DFT results

r²SCAN+U+rVV10 predicts that Ba4Fe6O12Se (space group I-43m) has a formation energy per atom of -2.13 eV atom⁻¹.

r2SCAN gives Ba3TiO4(O2) (space group I4/mcm) a density of 5.48 g/cm^3, an energy above the convex hull of competing phases of 57 meV per atom and a cohesive energy of 5.65 eV atom⁻¹.

r2SCAN predicts that T2-MgAl2C2 (space group P-3m1) has a net magnetic moment μ of 0.00 μB per atom.

r2SCAN gives YAl3C3(10-10) surface (space group P6_3/mmc) an E_vac − E_VBM of 3.89 eV.

r2SCAN gives Sr3Ir8Ge7Si (space group Amm2) a formation energy per atom of -0.60 eV atom⁻¹.

HSEsol predicts that KSH (space group P2_1/m) has a formation energy per atom of -0.86 eV atom⁻¹. When KSH (R-3m) is measured, the formation enthalpy is -264 kJ/mol.

r²SCAN+rVV10 gives CaMgAsI (space group P-3m1) a net magnetic moment μ of 0.00 μB per atom.

r2SCAN predicts that MnTcO5 (space group I-4) has a compression modulus of 28 GPa.

r²SCAN+U predicts that NiMo2O7 (space group P2_12_12) has a density of 4.01 g/cm^3 and an energy above the convex hull of competing phases of 92 meV per atom.

r²SCAN0 predicts that BiMg16Si7O31F (space group Cm) has a theoretical electronic band gap of 5.95 eV.

r2SCAN predicts that KSi3As2P (space group Pbam) has a G of 22 GPa and an elastic modulus of 53 GPa.

LDA gives Hf3ZrTi5 (space group P-62m) a formation energy per atom of 0.01 eV atom⁻¹.